First-principles data

According to r2SCAN with HSE06 band edges, a silver-on-sodium antisite defect (AgNa) in Na3AgO2 (Ibam) (4a position (0, 0, 0.25), optimal growth conditions for forming this defect) has a defect formation enthalpy with the Fermi energy at midgap of 0.67 eV.
According to r2SCAN+rVV10 with HSE06 band edges, a vacancy on the silver sublattice (VAg) in Ag2CdSnSe2S2 (Fmm2) (under the most favorable growth conditions for the defect) has a defect formation enthalpy with the Fermi energy at midgap of 0.47 eV.
According to r2SCAN with HSE06 band edges, Zr vacancy in ZrSiO4 (I41/amd) (in the growth that favours it most) has a defect formation enthalpy with the Fermi energy at midgap of 4.78 eV.
At the r2SCAN with HSE06 band edges level, N on S's site in CuNiSbS3 (P212121) (site 4a at 0.21 0.13 0.91, in the growth that favours it most) shows a defect formation enthalpy with the Fermi energy at midgap of 2.69 eV.
At the r2SCAN with HSE06 band edges level, a strontium interstitial (Sr_{i}) in SrLu2O4 (Pnma) (under the most favorable growth conditions for the defect) (remark: further charges may be stable) shows a defect formation enthalpy with the Fermi energy at midgap of 4.06 eV.
According to r2SCAN+rVV10 with HSE06 band edges, gallium-site nickel (NiGa) in Ga2GeTe (I-42d) (under the most favorable growth conditions for the defect) has a defect formation enthalpy with the Fermi energy at midgap of 2.15 eV.
According to r2SCAN with HSE06 band edges, terbium-site zirconium (ZrTb) in TbHo3S6 (P21/m) (under the most favorable growth conditions for the defect) (remark: further charges may be stable) has a defect formation enthalpy with the Fermi energy at midgap of 0.27 eV.
According to r2SCAN with HSE06 band edges, a vacancy on the tellurium sublattice (VTe) in Bi2O2Te (I4/mmm) (under the most favorable growth conditions for the defect) (remark: further charges may be stable) has a defect formation enthalpy with the Fermi energy at midgap of 0.23 eV.
According to r2SCAN+rVV10 with HSE06 band edges, sulfur-site oxygen (OS) in GeS2 (P42/nmc) (under the most favorable growth conditions for the defect) has a defect formation enthalpy with the Fermi energy at midgap of 0.62 eV.
According to r2SCAN+rVV10 with HSE06 band edges, magnesium-site aluminum (AlMg) in ordered Mg0.5Zn0.5Se (Pmc21) (under the most favorable growth conditions for the defect) has a defect formation enthalpy with the Fermi energy at midgap of -0.36 eV.
According to r2SCAN with HSE06 band edges, hafnium-site dysprosium (DyHf) in Hf2N2S (Immm) (under the most favorable growth conditions for the defect) has a defect formation enthalpy with the Fermi energy at midgap of 0.74 eV.
At the r2SCAN with HSE06 band edges level, calcium-site lithium (LiCa) in Ca3Cu2Zn2As4 (P-3m1) (Wyckoff position 2c at (0, 0, 0.27), growth conditions giving the defect its lowest formation energy) shows a defect formation enthalpy with the Fermi energy at midgap of -0.35 eV.